- lautite (CuAsS) [Pnma], (001) surface, 5.4 Å film: PBEsol (remark: doubtful) work function 4.8 eV
- AlPS4 [P-42c], Sn substituting for Al, 1 in 4: r²SCANh calculated width of the largest electronic gap close to EF 1.230 eV, calculated HOMO-LUMO gap 0.869 eV, net magnetic moment of the simulation cell (spin only) 1 Bohr magnetons, maximum local spin moment 0.195 Bohr magnetons
- In₂GaS₃, two-dimensional structure: LDA ionization potential (IP) 6.5 eV
- rhombohedral CdCl₂ [R3̄m], two-dimensional structure, thickness 1 layer: PBEsol+D3 ionization potential (IP) 7.8 eV
- orthorhombic WTa₃O₈ [Cmmm], (010) face, 10.6 Å thick film: PBE calculated energy band gap 0.0 eV
- trigonal GeSi₃C₃Sn [P3m1], point defect Si_{C}⁰ (site 3 of 3), 32-atom simulation cell, with respect to the elemental phases: PBE (remark: doubtful: it includes the strain energy of another functional's geometry) defect formation enthalpy ΔHf 1.9 eV
- InAlB2Sb4 [Cm]: PET-OMat-S (machine-learned potential) K0 54 GPa
- B2 MnPd, (110) face, 4.3 Å thick film: PBEsol (remark: not the ground state) mean nearest-neighbor separation 2.601 Å, slab thickness between the outermost nuclei 2.293 Å, separation of the closest pair of atoms 2.601 Å
- orthorhombic Cs₂PbO₃ [Cmcm]: PBEsol a-axis lattice constant 11.24 Å, unit-cell parameter b 7.731 Å, c-axis lattice parameter 6.063 Å, mass per unit volume 6.567 g/cm³, mean nearest-neighbor separation 2.375 Å, average distance from Cs to its 5 nearest neighbors 3.057 Å
- Ga3AlP2As2 [Cm], (010) surface, 5.9 Å film: PBEsol calculated direct band gap 0.443 eV
- GaAlNP [P3m1], (11-20) surface, 5.2 Å film: optB86b-vdW ionization potential (IP) 5.5 eV
- alpha-quartz GeO₂, (0001) face, 9.5 Å thick film: PBE0@PBE calculated direct band gap 6.313 eV [experimental value: bulk GeO2 (hexagonal, quartz type, P3121): band gap 6.6 eV]